{"formula": "SrMgAgAl2", "sg": "Imm2", "xc": "DFT (PBEsol)", "density of states within about 0.2 eV of the Fermi energy [states/eV per atom]": 0.520, "Hill-averaged shear modulus G_H [GPa]": 26.67, "aggregate Young's modulus Y (VRH) [GPa]": 68.71, "Poisson's ratio (Hill)": 0.288, "polycrystalline longitudinal sound velocity [km s⁻¹]": 4.742, "polycrystalline transverse sound velocity [km s⁻¹]": 2.587}
{"formula": "Ti2Co2NiSi4", "sg": "P-3m1", "case": "(11-20)-oriented surface, 5.7 Å thick", "xc": "DFT-LDA", "density of states within about 0.2 eV of the Fermi energy [states/eV per atom]": 0.619}
{"formula": "Pd5Ni", "sg": "R32", "case": "(10-10)-oriented surface, 8.1 Å thick", "xc": "DFT (r2SCAN)", "density of states within about 0.2 eV of the Fermi energy [states/eV per atom]": 1.019, "spin polarization ratio near the Fermi energy [%]": -59.99, "maximum spin magnetic moment on a single atom [Bohr magnetons]": 1.306}
{"formula": "Cu2Sn3", "sg": "P6_3/mmc", "case": "(0001)-oriented surface, 6.3 Å thick", "xc": "DFT (PBEsol)", "density of states within about 0.2 eV of the Fermi energy [states/eV per atom]": 0.603}
{"formula": "AlB2", "case": "(10-11) film, about 10 Å thick, with Mn for the outermost Al", "xc": "DFT-LDA", "density of states within about 0.2 eV of the Fermi energy [states/eV per atom]": 0.341, "spin polarization ratio near the Fermi energy [%]": -31.15, "maximum spin magnetic moment on a single atom [Bohr magnetons]": 2.993}
{"formula": "Ba7Sr4Ca", "case": "slab model of the (10-10) surface, film thickness ~12 Å, plane indexed on the ordered lattice, Eu replacing the outermost Ba atoms", "xc": "DFT (PBEsol)", "density of states within about 0.2 eV of the Fermi energy [states/eV per atom]": 1.607, "spin polarization ratio near the Fermi energy [%]": 13.89, "maximum spin magnetic moment on a single atom [Bohr magnetons]": 7.313}
{"formula": "BaSr2Zn", "sg": "P4mm", "xc": "hybrid DFT (HSE06)", "density of states within about 0.2 eV of the Fermi energy [states/eV per atom]": 0.898}
{"formula": "La4YSe5", "sg": "I4/mmm", "xc": "r²SCAN+rVV10", "density of states within about 0.2 eV of the Fermi energy [states/eV per atom]": 0.579}